diamond cubic Si (space group No. 227), N–Ge defect pair (N_Si–Ge_Si), charge 0, spin 1/2, about C3v symmetry, nucleus: Si with 4 Si at 2.35 to 2.36 Å, 7.8 Å from the atom with the most spin, mean of 3 alike by PBEsol on HSE06 geometries (remark: sensitive to the k-mesh) => Voronoi atomic spin population ρ 0.005 electrons
monoclinic HfO2 (space group No. 14), Ta in an interstitial position (Ta_i), charge +2, spin 1/2, about C1 symmetry, nucleus: Ta with 7 O at 2.07 to 2.39 Å and 2 Hf at 2.54 to 2.76 Å, part of the defect and with the most spin by HSE => Voronoi atomic spin population ρ 0.496 electrons, atomic s spin population ρs (PAW sphere) 0.130 electrons, l = 1 component of the spin population in the atom's PAW sphere 0.006 electrons, d-orbital spin population in the atom's PAW sphere 0.423 electrons, f component of the site's PAW-sphere spin magnetisation 0.002 electrons
4H-SiC, antisite Si on the C sublattice (Si_C), 4H polytype, charge +1, spin 1/2, on the quasi-cubic site of C, about C1 symmetry, nucleus: Si with 3 C at 1.85 to 1.87 Å and 1 Si at 2.22 Å, 2.22 Å from the atom with the most spin by DD-PBE0 on HSE06 geometries => Voronoi atomic spin population ρ 0.098 electrons
low quartz (SiO2), F–P defect pair (F_i–P_Si), charge +1, spin 1/2, about C1 symmetry, nucleus: Si with 4 O at 1.59 to 1.68 Å, 1.68 Å from the atom with the most spin by PBEsol on HSE06 geometries (remark: HSE06, which gave the structure, may spread the hole too far) => Voronoi atomic spin population ρ -0.001 electrons